Within HSE06, HgSbP [P3m1, No. 156] (remark: doubtful: it includes the strain energy of another functional's geometry) is found to have a formation energy of 0.17 eV/atom. Within HSE06, a neutral Y vacancy (site 3 of 3) in LaY3O6 [R3] (70-atom cell) is found to have an average nearest-neighbor outward relaxation at the defect site of 0.256 angstrom and a largest displacement of a host atom of 0.498 angstrom. Al₃Zn (110) [P4/mmm, No. 123] (film 8.0 angstroms in thickness) was studied in r2SCAN+D3(BJ)-ATM, where its calculated electronic band gap equals 0.00 eV. Ga₂SiTe [I4̄2d, No. 122] was studied in PBEsol, where its electron effective mass equals 0.15 m₀. Within PBEsol+SOC, Fe₆MgP₄ [P6̄m2, No. 187] is found to have an average DOS within approximately ±0.4 eV of the Fermi level of 1.044 states/eV per atom. Within LDA, Ru (112̄0) [R3̄m, No. 166] (film 6.7 angstroms in thickness) is found to have an average DOS within approximately ±0.2 eV of the Fermi level of 1.302 states/eV per atom. Within r2SCAN, a neutral In-on-Sb antisite (site 3 of 4) in In5AsSb4 [Cm] (30-atom cell) is found to have an average nearest-neighbor outward relaxation at the defect site of -0.036 angstrom and a largest displacement of a host atom of 0.065 angstrom. Sr₂SiO₄ (001) [Fddd, No. 70] (film 16.1 angstroms in thickness) was studied in HISS, where its calculated electronic band gap equals 5.76 eV. Sn(Zr) in ZrGe₂O₆ [C2/c, No. 15] (substitution level 1/4) was studied in r2SCAN, where its lattice parameter a equals 10.18 angstrom, its b equals 9.286 angstrom, its lattice constant c equals 5.651 angstrom, its avg. dopant–NN distance (6 neighbors) equals 2.075 angstrom and its relative change in volume per atom equals -1.475 %. Zn(Ag) in AgNiMg₂ [P4/mmm, No. 123] (substitution level 1/8) was studied in r2SCAN+SOC, where its average DOS within approximately ±0.4 eV of the Fermi level equals 0.408 states/eV per atom. Within HSE12, SnLiRbCl₆ (112̄0) [P312, No. 149] (film 9.7 angstroms in thickness) is found to have a calculated E_g (direct) of 3.182 eV. Within PBEsol, CoCuLaP₂ (100) [I4̄m2, No. 119] (film 5.9 angstroms in thickness) is found to have a surface energy of 1.44 J m⁻².